[PBE] Li₂SrNb₂O₇ in I4/mmm, (001) biaxial strain, ε = -2%: calculated bandgap = 1.58 eV
[GW (G0W0@PBE)] Li₂S (lithium sulphide) in Fm3̄m, in the Li₂Se lattice: calculated bandgap = 5.17 eV
[PBEsol] rutile (titania), +2% [100] uniaxial strain, lateral dimensions fixed: calculated bandgap = 1.85 eV; vs expt.: unstrained TiO2 (rutile, P42/mnm): band gap 3.0 eV (direct)
[GW (G0W0@PBEsol)] Pb₂In₂Se₅ in P3̄m1, in the Pb₂Bi₂Se₅ lattice: calculated bandgap = 0.61 eV
[PW91] PtPd₂NiSi₄ in P4mm, -3.6% biaxial (001) strain at constant perpendicular cell length: calculated bandgap = 0.00 eV
[rev-vdW-DF2] Ge₂SiC₃ in P3m1: calculated bandgap = 0.00 eV
[optB88-vdW] CrMn₃O₈ in C2/m, +1.6% [001] uniaxial strain, lateral dimensions fixed: calculated bandgap = 0.00 eV
[B3LYP] Cd₂AsCl in P3m1, (0001) biaxial strain, ε = -1%: calculated bandgap = 0.00 eV